Calculated properties

Within r2SCAN+rVV10, C16H28Cl2F6P2Pd [P-1, no. 2] is found to have an electron occupation of the 4d subshell per palladium atom of 9.0, a centroid of the occupied Pd 4d PDOS (E_VBM = 0) of -1.80 eV, an electron occupation of the 2p subshell per carbon atom of 2.9, a centroid of the occupied C 2p PDOS (E_VBM = 0) of -4.68 eV, an electron occupation of the 3p subshell per phosphorus atom of 2.7 and a centroid of the occupied P 3p PDOS (E_VBM = 0) of -3.89 eV.
α-ZnP2O6 [C2/c] was studied in HSE06, where its computed Eg equals 7.08 eV.